HfZrB4 (P6/mmm), spin-orbit: if heavy by the bands' velocities (r2SCAN, with PBEsol's spin-orbit correction) -> plasma frequency (r2SCAN, with any SOC correction) 4.52 eV
hafnium cadmium nitride Hf₂CdN (P6₃/mmc, hexagonal), spin-orbit: if heavy by the bands' velocities (r2SCAN, with PBEsol's spin-orbit correction) -> plasma frequency (r2SCAN, with any SOC correction) 3.99 eV
FeB-type hafnium monoboride, spin-orbit: if heavy by the bands' velocities (r2SCAN, with PBEsol's spin-orbit correction) -> plasma frequency (r2SCAN, with any SOC correction) 4.81 eV
Ir-Sn compound IrSn (P6̄2m, hexagonal), spin-orbit: if heavy by the bands' velocities (r2SCAN, with PBEsol's spin-orbit correction) -> plasma frequency (r2SCAN, with any SOC correction) 5.36 eV
PtTeSe (P3m1, trigonal), spin-orbit: if heavy by the bands' velocities (r2SCAN, with PBEsol's spin-orbit correction) -> plasma frequency (r2SCAN, with any SOC correction) 2.48 eV
scandium hafnium nitride Sc₃HfN₄ (Cmmm, orthorhombic) by the bands' velocities (r2SCAN, with PBEsol's spin-orbit correction) -> plasma frequency (r2SCAN, with any SOC correction) 5.16 eV
Zr₂ReCN (P4/nmm, tetragonal), spin-orbit: if heavy by the bands' velocities (r2SCAN, with PBEsol's spin-orbit correction) -> plasma frequency (r2SCAN, with any SOC correction) 4.43 eV
Sc₅As₃Te₂ (R3̄m, rhombohedral), spin-orbit: if heavy by the bands' velocities (r2SCAN, with PBEsol's spin-orbit correction) -> plasma frequency (r2SCAN, with any SOC correction) 3.06 eV
Cs-Au-Zn compound CsAu₂Zn (R3̄m, rhombohedral), spin-orbit: if heavy by the bands' velocities (r2SCAN, with PBEsol's spin-orbit correction) -> plasma frequency (r2SCAN, with any SOC correction) 4.56 eV
Hf2BTe (P63/mmc), spin-orbit: if heavy by the bands' velocities (r2SCAN, with PBEsol's spin-orbit correction) -> plasma frequency (r2SCAN, with any SOC correction) 4.03 eV
Ta-V-Re compound Ta₂VRe₂ (I4mm, tetragonal) by the bands' velocities (r2SCAN, with PBEsol's spin-orbit correction) -> plasma frequency (r2SCAN, with any SOC correction) 4.70 eV
Sc-Ti-Os compound ScTi₂Os₃ (P4/mmm, tetragonal), spin-orbit: if heavy by the bands' velocities (r2SCAN, with PBEsol's spin-orbit correction) -> plasma frequency (r2SCAN, with any SOC correction) 4.99 eV
barium bismuth oxide Ba₃BiO (Pm3̄m, cubic) by the bands' velocities (r2SCAN, with PBEsol's spin-orbit correction) -> plasma frequency (r2SCAN, with any SOC correction) 3.32 eV
hP6-tungsten diboride, spin-orbit: if heavy by the bands' velocities (r2SCAN, with PBEsol's spin-orbit correction) -> plasma frequency (r2SCAN, with any SOC correction) 3.15 eV
Li-Th-Rh compound LiThRh₂ (P4/mmm, tetragonal), spin-orbit: if heavy by the bands' velocities (r2SCAN, with PBEsol's spin-orbit correction) -> plasma frequency (r2SCAN, with any SOC correction) 4.93 eV
Pt4AsTe2 (R3m), spin-orbit: if heavy by the bands' velocities (r2SCAN, with PBEsol's spin-orbit correction) -> plasma frequency (r2SCAN, with any SOC correction) 4.11 eV
Ta2Mo4C3N3 (Amm2) by the bands' velocities (r2SCAN, with PBEsol's spin-orbit correction) -> plasma frequency (r2SCAN, with any SOC correction) 2.82 eV
Hf₂CN (R3̄m, rhombohedral), spin-orbit: if heavy by the bands' velocities (r2SCAN, with PBEsol's spin-orbit correction) -> plasma frequency (r2SCAN, with any SOC correction) 6.93 eV
zirconium tin oxide Zr₅Sn₃O (P6₃/mcm, hexagonal), spin-orbit: if heavy by the bands' velocities (r2SCAN, with PBEsol's spin-orbit correction) -> plasma frequency (r2SCAN, with any SOC correction) 2.77 eV
Pt₄TeSe₃ (R3m, rhombohedral), spin-orbit: if heavy by the bands' velocities (r2SCAN, with PBEsol's spin-orbit correction) -> plasma frequency (r2SCAN, with any SOC correction) 4.81 eV
TiSiTe (I4/mmm, tetragonal) by the bands' velocities (r2SCAN, with PBEsol's spin-orbit correction) -> plasma frequency (r2SCAN, with any SOC correction) 2.76 eV
titanium tungsten boride TiW₃B₄ (Pmm2, orthorhombic), spin-orbit: if heavy by the bands' velocities (r2SCAN, with PBEsol's spin-orbit correction) -> plasma frequency (r2SCAN, with any SOC correction) 5.29 eV
W-Mo-Tc-Al compound WMo₂Tc₃Al (P4/mmm, tetragonal) by the bands' velocities (r2SCAN, with PBEsol's spin-orbit correction) -> plasma frequency (r2SCAN, with any SOC correction) 3.57 eV
platinum selenide Pt₂Se₃ (R3̄m, rhombohedral) by the bands' velocities (r2SCAN, with PBEsol's spin-orbit correction) -> plasma frequency (r2SCAN, with any SOC correction) 2.39 eV